DFT results

Crystal; Space group; Case; Method; Remark; Result
amorphous Al2O3 with 7.2 OH per 100 Å² of surface; -; "reaction [C2H5S]* + MoCl5 → Cl* + [C2H5S]MoCl4 at a full inhibitor layer of ethanethiol (bound by EtSH + OH* → C2H5S* + H2O; 4.5 per nm²), 1.11 nm² supercell"; r2SCAN+rVV10; "not checked against measurements; from a constrained structure, not a true saddle; one patch of a glass that a learned potential made; the slab has a lower form"; "transition-state energy (relative to the separated reactants) -0.89 eV; activation barrier (from the adsorbed state) 0.30 eV"
indium gallium zinc oxide; P2/m, #10; O-site vacancy (V_O), cation-ordered model, O sublattice site surrounded by 1 Ga + 3 In at 2.15 Å on average, spin moment 0 μB at charge +2 and 1 μB at charge +1, higher-energy local minimum at charge +1; r2SCAN + one-dimensional multiphonon theory with HSE06 coupling; "one charge is never the lowest (negative U); one charge would lose its carrier to a band; from an extrapolated curve; near or past the s-wave limit, so it only shows fast capture; such values missed their lab check badly, and real capture can be far faster"; direct multiphonon capture cross-section at 300 K (electron capture at charge +2) 1.2e-14 cm²
dipolar dissociation (DD) channel e⁻ + GaCl(OH)2 → [OH]⁻ + [GaCl(OH)]⁺ + e⁻ (gas phase); -; -; B2GP-PLYP-D3(BJ)//ωB97X-D3(BJ); not checked against measurements; thermochemical threshold energy at 0 K 10.50 eV
a-SiO2 functionalized with OH at 4.1 groups/nm²; -; "N atom (in a molecule with no bond to the surface; bonded to 2 C and Ta; accepting an H bond from O) of intact adsorbed Ta(NMe2)5, surface coverage 0.69 nm⁻²"; HSE06 ΔSCF on r2SCAN+rVV10 geometries; "not checked against measurements; one small patch, and a learned potential made the glass; the surface is metastable, as it has a lower form; at best metastable, as a reacted form is lower"; core-level N 1s binding-energy shift (relative to N bonded to 2 C and Ta in gaseous Ta(NMe2)5, 1.45, 1.45 and 1.98 Å from its heavy neighbours) 0.39 eV
bare Ru(0001) surface; -; "reaction Ru(dmbd)(CO)3 → C9H9O3Ru* + H* (by C-H scission; Ru(dmbd)(CO)3 = tricarbonyl(2,3-dimethylbutadiene)ruthenium) at a full inhibitor layer of aniline (bound by aniline → C6H6N* + ½ H2; 1.9 per nm²), 1.57 nm² surface unit cell, gas-phase pressure of 10 Pa"; transition-state theory on rev-vdW-DF2//r2SCAN+rVV10; "not checked against measurements; an unconfirmed saddle; other bonds change too; with estimated vibrations"; "log10 of the net rate per site in s⁻¹, ignoring competing reactions (150 °C) 4.2; log10 of the net rate per site in s⁻¹, ignoring competing reactions (250 °C) 4.1; log10 of the net rate per site in s⁻¹, ignoring competing reactions (350 °C) 4.1"
InF3 (bulk); R-3c; etch reaction InF3(s) + 3 HCOOH(g) → In(HCOO)3(g) + 3 HF(g); ωB97M-V//r2SCAN+rVV10; only r2SCAN+rVV10 has a lab check's verdict; overall reaction energy per atom removed 2.08 eV
gaseous borazine; -; "N atom (bonded to H and 2 B; one of 3 alike), isolated, in vacuum"; r2SCAN+rVV10; -; "bond length N-H 1.01 Å; bond length N-B 1.43 Å"
wurtzite-type AlN with magnesium substituted on 8.33% and silicon on 8.33% of the cation sites; -; film orientation (0001), +1% biaxial strain, Al40Mg4Si4N48 simulation cell, one quasi-random structure; r2SCAN+rVV10; not checked against measurements; "lattice constant a 3.140 Å; lattice constant c 4.952 Å"
amorphous HfO2 with 6.7 OH per 100 Å² of surface; -; "tetrakis(dimethylamido)hafnium adsorbed on a full inhibitor layer of trimethoxy(propyl)silane (bound by Si(nPr)(OMe)3 + H* → SiC5H13O2* + CH4O; 2.5 per nm²), 1.19 nm² supercell"; optB88-vdW//r2SCAN+rVV10; "not checked against measurements; one patch of a glass that a learned potential made"; molecular adsorption energy (negative if bound) -0.91 eV
wurtzite-type GaN with magnesium substituted on 33.3% and tantalum on 16.7% of the cation sites; -; zero stress, single Ga24Mg16Ta8N48 SQS, monodomain state; r2SCAN+rVV10; -; "clamped-ion piezoelectric constant e33 -0.64 C/m²; internal-strain part of the piezoelectric constant e33 2.42 C/m²; clamped-ion elastic constant C33 380 GPa"
F adsorbed on clean diamond C(100)-2×1 with unbuckled dimers, 11.9 atoms/nm²; -; removal of one surface atom as CF2(g), 1.01 nm² surface cell; r2SCAN+rVV10; "not checked against measurements; an upper bound; r2SCAN+rVV10's magnetism here may be an artefact"; removal energy (at the easiest site found, with any ligands taken from the surface) 7.72 eV
amorphous In-Ga oxide (In:Ga = 3:1); -; "O atom (bonded to 2 In and 1 Ga; 3.56 Å from the defect) at an O vacancy holding one H (charge +1; as H on metal; the missing O was bonded to 4 In; nearest metals In at 2.1 Å, In at 2.2 Å, In at 2.3 Å, In at 3.0 Å and Ga at 3.3 Å)"; r2SCAN; "such values missed their lab check; a learned potential made the glass"; "quadrupole coupling C_Q of ¹⁷O 4.66 MHz; field-gradient asymmetry η 0.77"